Formula, Symmetry, Case, Method, Remark, Result
Ru₇Pt, P4/mmm, -, WC, -, density of states within about 0.2 eV of the Fermi level 1.006 states/eV per atom
MnIr₂Al₃, P4/mmm, "(110) plane strained biaxially by -3.6%, remaining dimensions unchanged", optB86b-vdW, -, density of states within about 0.2 eV of the Fermi level 0.423 states/eV per atom; spin polarisation near the Fermi level -66.92 %; largest spin moment on one atom 1.350 μB
Ca₂Zn₅Al₂, P4/mmm, at the lattice parameters of Ca₂Ag₅Al₂, rSCAN, doubtful, density of states within about 0.2 eV of the Fermi level 0.384 states/eV per atom
NaHg, R-3m, -, DFT (LDA), -, density of states within about 0.2 eV of the Fermi level 0.431 states/eV per atom; mean Fermi velocity 9.398 10⁵ m/s